Formula	Symmetry	Case	Method	Atomic volume [Å³ per atom]
WMoRu6	P-6m2	-2.25% uniaxial strain along [1-100]	PET-OMAD-S (machine-learned potential)	13.7
MgSnO2	P4mm, tetragonal	-	SevenNet-0+D3(BJ) (machine-learned potential)	16.1